* gaseous Sn(SiMe3)Cl3, name: trichloro(trimethylsilyl)tin: binary-encounter-Bethe (BEB) theory on G0W0 levels//ωB97X-D3(BJ) (remark: not checked against measurements) electron energy at the ionization cross section maximum 66 eV
* TiAl (P4/mmm), freestanding 3.01 nm thick membrane with (111) surface orientation, made, 13-atomic-layer film, indexed in the four-atom cell setting: RPBE on rescaled r2SCAN geometries (remark: not checked against measurements) E − E_bulk per atom at 0 K 0.105 eV per atom, (E − E_bulk)/A at 0 K (A the nominal surface area) 1.54 J/m2
* the reaction Si2Cl6* → SiCl2SiCl3* + Cl* on Si-terminated tetragonal MoSi2(112) precovered with 12.1 F per nm², 1.24 nm² cell: rev-vdW-DF2 (remark: this method missed its lab check on clean surfaces' barriers; the surface itself rearranges; the layer rearranges into a higher form than its reference, and a lower one may exist; may include a further rebuilding of the surface) ETS − EIS, with the adsorbed reactant as initial state 4.66 eV, apparent activation barrier, referenced to the gas-phase reactant 4.09 eV
* cubic InP (F-43m), phosphorus self-interstitial, spin magnetic moments of 1 and 0 μB in charge states 0 and -1, respectively: HISS (remark: such values missed their lab check) Franck–Condon relaxation energy in charge state 0 after a vertical transition from charge state -1 0.38 eV, Huang–Rhys factor in charge state 0, starting from the geometry of charge state -1 39, effective harmonic phonon energy of the q = 0 potential energy curve in the 0/-1 configuration coordinate diagram 9 meV, Franck–Condon relaxation energy in charge state -1 after a vertical transition from charge state 0 0.36 eV, Huang–Rhys factor in charge state -1, starting from the geometry of charge state 0 26, effective harmonic phonon energy of the q = -1 potential energy curve in the 0/-1 configuration coordinate diagram 13 meV